Task: estimate the RPBE result for the coincidence interface of Si-terminated NiSi2(111) with Ti-terminated TiN(111) (coincidence-site match of 7:12 surface cells, θ = 10.9°, TiN strain -2.8%, -2.8%) (remark: not checked against measurements; an idealized interface).
Answer: work of cleaving inside the NiSi2, leaving its interfacial layer attached 1.61 J/m²